First-principles data

Q: What does SCAN give for Pb2ScPS6 (space group #225)?
A: The electronic DOS in a window of about ±0.2 eV centered on the Fermi energy is 0.398 states/eV per atom.

Task: estimate the LDA result for TiCrN2 (space group #166).
Answer: electronic DOS in a window of about ±0.2 eV centered on the Fermi energy 0.483 states/eV per atom, average Fermi velocity 3.725 10⁵ m/s, degree of spin polarisation around EF 4.94 % and maximum local spin moment 2.000 μB

Q: What does LDA give for a free-standing 2D crystal of vanadium(IV) selenide (VSe2)?
A: The electronic DOS in a window of about ±0.2 eV centered on the Fermi energy is 0.787 states/eV per atom and the maximum local spin moment is 0.001 μB.

Q: What does PBEsol give for TiSi (space group Cmmm) (-1.2% uniaxial strain along [001])?
A: The electronic DOS in a window of about ±0.2 eV centered on the Fermi energy is 0.571 states/eV per atom, the average Fermi velocity is 4.574 10⁵ m/s, the strain energy per atom is 1.234 meV atom⁻¹ and the σ (uniaxial, tension positive) is -2.182 GPa.

Q: What does r²SCAN give for VKOS (space group #25) (lattice fixed to that of KVOSe)?
A: The electronic DOS in a window of about ±0.2 eV centered on the Fermi energy is 0.221 states/eV per atom, the average Fermi velocity is 2.587 10⁵ m/s, the degree of spin polarisation around EF is 100 % and the maximum local spin moment is 1.908 μB.

Q: What does PBEsol give for HfCo2Si2 (space group #139) (+1.6% axial strain in the [001] direction)?
A: The electronic DOS in a window of about ±0.2 eV centered on the Fermi energy is 0.473 states/eV per atom, the strain energy per atom is 2.716 meV atom⁻¹ and the σ (uniaxial, tension positive) is 4.441 GPa.

Q: What does r²SCAN give for NbO2 (space group I41/amd) (at 6 GPa)?
A: The electronic DOS in a window of about ±0.2 eV centered on the Fermi energy is 0.221 states/eV per atom and the ΔH relative to the CaF₂-type structure is -127.9 meV atom⁻¹.

Q: What does WC give for W (space group Im-3m)?
A: The electronic DOS in a window of about ±0.2 eV centered on the Fermi energy is 0.459 states/eV per atom and the average Fermi velocity is 8.046 10⁵ m/s.

Task: estimate the RPBE result for Ag2NiPd (space group #47) (remark: doubtful).
Answer: electronic DOS in a window of about ±0.2 eV centered on the Fermi energy 0.978 states/eV per atom and degree of spin polarisation around EF -58.72 %

Q: What does r²SCAN give for NiMnAl2 (space group #123) (under biaxial strain of -4.5% in the (100) plane)?
A: The electronic DOS in a window of about ±0.2 eV centered on the Fermi energy is 0.396 states/eV per atom, the average Fermi velocity is 5.366 10⁵ m/s, the degree of spin polarisation around EF is -11.10 % and the maximum local spin moment is 2.757 μB.

Q: What does r²SCAN give for TiTa2N3 (space group #187) (under 4 GPa pressure) (remark: doubtful: the average over energy may be far from the value at the Fermi level itself, and can even change the other way)?
A: The electronic DOS in a window of about ±0.2 eV centered on the Fermi energy is 0.429 states/eV per atom.

Q: What does PBE+D3(BJ) give for PdTa2S2Se4 (space group C2/m) (+2% biaxial strain in the (010) plane, other dimensions held)?
A: The electronic DOS in a window of about ±0.2 eV centered on the Fermi energy is 0.187 states/eV per atom, the strain energy per atom is 5.500 meV atom⁻¹ and the mean biaxial stress (tension positive) is 2.207 GPa.

Q: What does PBE+D3(BJ) give for HfReS2Se2 (space group P3m1) (on the lattice of MoReS2Se2)?
A: The electronic DOS in a window of about ±0.2 eV centered on the Fermi energy is 0.831 states/eV per atom.

Task: estimate the LDA result for MnGaGe (space group P4/nmm) (-1% biaxial strain in the (100) plane).
Answer: electronic DOS in a window of about ±0.2 eV centered on the Fermi energy 0.497 states/eV per atom, degree of spin polarisation around EF 18.15 % and maximum local spin moment 2.434 μB
Experiment gives unstrained MnGaGe (Cu2Sb type, P4/nmm) an ordered moment of 1.66 μB (for Mn, M(I) site).

Q: What does LDA give for AlB2-type LuB2 (space group P6/mmm) (-0.5% biaxial strain in the (0001) plane)?
A: The electronic DOS in a window of about ±0.2 eV centered on the Fermi energy is 0.300 states/eV per atom and the average Fermi velocity is 6.759 10⁵ m/s.

Task: estimate the LAK result for distrontium nitride (Sr2N) (space group #166).
Answer: electronic DOS in a window of about ±0.2 eV centered on the Fermi energy 0.287 states/eV per atom and average Fermi velocity 5.229 10⁵ m/s

Task: estimate the PBEsol result for a free-standing 2D crystal of Ge2P2Te (in-plane εxx = εyy = -1.2%).
Answer: electronic DOS in a window of about ±0.2 eV centered on the Fermi energy 0.352 states/eV per atom, strain energy per atom 3.722 meV atom⁻¹ and mean normal membrane stress (tension positive) -2.186 N/m

Q: What does PBE give for CuCaO2 (space group #63)?
A: The electronic DOS in a window of about ±0.2 eV centered on the Fermi energy is 0.172 states/eV per atom.

Task: estimate the r²SCAN result for Mo3TiN4 (space group #10).
Answer: electronic DOS in a window of about ±0.2 eV centered on the Fermi energy 0.431 states/eV per atom

Q: What does r²SCAN give for Pd5Ca (space group #191)?
A: The electronic DOS in a window of about ±0.2 eV centered on the Fermi energy is 0.856 states/eV per atom, the Voigt–Reuss–Hill shear modulus is 53.63 GPa, the Young's modulus (Voigt–Reuss–Hill average) is 141.3 GPa, the elastic stiffness c11 is 187.9 GPa, the elastic stiffness c12 is 90.17 GPa and the elastic stiffness c13 is 92.29 GPa.

Q: What does TPSS give for molybdenum(IV) oxide (MoO2) (space group #136) (lattice fixed to that of VO2)?
A: The electronic DOS in a window of about ±0.2 eV centered on the Fermi energy is 0.414 states/eV per atom.

Q: What does PBEsol give for Zn2Ni2SbAs (space group #99) (uniaxially strained by -1.5% along [001], zero transverse strain)?
A: The electronic DOS in a window of about ±0.2 eV centered on the Fermi energy is 0.395 states/eV per atom and the σ (uniaxial, tension positive) is -3.136 GPa.

Task: estimate the PBE result for CrB-type calcium monosilicide (under 2 GPa pressure).
Answer: electronic DOS in a window of about ±0.2 eV centered on the Fermi energy 0.447 states/eV per atom

Task: estimate the PBE result for TbCd2Ga (space group Fm-3m) (remark: doubtful).
Answer: electronic DOS in a window of about ±0.2 eV centered on the Fermi energy 1.512 states/eV per atom